Simulation summary

LAK on r2SCAN geometries run on low-density a-InGaZnO4 (ρ = 5.53 g/cm³), Zn atom (bonded to 4 O; 3.53 Å from the defect) at interstitial H (charge -1; as H on metal; nearest metals In at 1.9 Å, In at 2.3 Å, Ga at 3.2 Å, In at 3.2 Å and In at 3.3 Å) (remark: such values missed their lab check; a learned potential made the glass; usually not the lowest form at this charge) finished: ⁶⁷Zn quadrupole coupling constant (C_Q) = 28.2 MHz